elementary step Ti(NH2)(HF)F* → Ti(NH2)F* + HF* on TiN(100) with mixed N/Ti termination by harmonic transition-state theory on r²SCAN+rVV10//rev-vdW-DF2 (remark: the same calculation in rev-vdW-DF2 missed its lab check on barriers; freeing the products takes more than this barrier; a reactant or product has no intact minimum) -> decadic logarithm of the forward rate coefficient in s⁻¹ at 200 °C 10.1, decadic logarithm of the forward rate coefficient in s⁻¹ at 300 °C 10.6, decadic logarithm of the forward rate coefficient in s⁻¹ at 400 °C 10.9
nonpolar orthorhombic Pbcn HfO2 co-doped with 3.12 cat.% Y and 3.12 cat.% Gd and charge-compensated by vacancies on 1.56% of the oxygen sites, fully relaxed Hf30YGdO63 supercell, one special quasi-random structure by r²SCAN+rVV10 -> effective number of nearest neighbors of Y 5.9, average bond length lav of Y 2.236 Å, effective number of nearest neighbors of Hf 5.7, average bond length lav of Hf 2.078 Å, effective number of nearest neighbors of Gd 5.2, average bond length lav of Gd 2.269 Å
Zn-substituted SrTiO3 perovskite (1 Zn replacing Ti, 1 O vacancy, 4-f.u. cell), most stable configuration found, fully relaxed cell, monoclinic Cm, pseudocubic a ≤ b ≤ c, monodomain, constant strain, T = 0 K by r²SCAN+rVV10 with PBEsol's Born charges and ε∞ (remark: this method missed its lab check; the cell is polar, so this may be a frozen ferroelectric's response; its symmetry isn't settled; omits the quantum motion that keeps real SrTiO3 non-polar) -> dielectric constant along b between fields of ±1 MV/cm 126, ΔPb from 0 to 1 MV/cm (E ∥ b) 11.04 μC cm⁻², energy storage density at 1 MV/cm along b 4.49 J/cm³
PH3 adsorbed on fluorinated α-Al2O3(0001), with 15.3 bridging F per nm², coverage 0.73 per nm², intact by r²SCAN+rVV10 (remark: not checked against measurements) -> adsorbate binding energy Eb (more negative = stronger binding) -0.15 eV